Simulation summary

Q: What does PBEsol give for In2ZrF6 (C2/m, monoclinic) (-2% [100] uniaxial strain)?
A: The static dielectric constant is 24.0.

Q: What does PBEsol give for BaZrSiO5 (C2/c)?
A: The mean electronic relative permittivity is 3.857 and the long-wavelength refractive index (mean over directions) is 1.964.

Q: What does LDA give for TlCdBiCl6 (P312, trigonal) (remark: doubtful)?
A: The hole mass (harmonic mean over directions) is 1.005 m_e.

Q: What does mBEEF give for RbAgBr2 (P4/nmm, tetragonal) (keeping the CsAgBr2 lattice)?
A: The calculated band gap is 2.35 eV.

Task: estimate the PBEsol result for La2GdPb9 (P-3m1, trigonal).
Answer: volume 28.7 Å³/atom

Q: What does PBEsol give for CsCl-type nickel monoaluminide (remark: without LO-TO splitting)?
A: The highest zone-center phonon is 303 cm-1.

Task: estimate the r2SCAN result for CaLa2Hg3 (P4/mmm, tetragonal).
Answer: volume 28.7 Å³/atom

Q: What does PBEsol give for B4AlP3As2 (R3m, rhombohedral)?
A: The formation energy is -0.16 eV/atom.